Task: estimate the WC result for hexagonal CrIr5 (P-62m, #189).
Answer: computed bandgap 0.00 eV

Task: estimate the PET-OMAD-S (machine-learned potential) result for monoclinic Au2AgCu2Sn2 (C2/m, #12) (remark: without LO-TO splitting).
Answer: highest phonon wavenumber at q = 0 (without LO–TO splitting) 190 cm⁻¹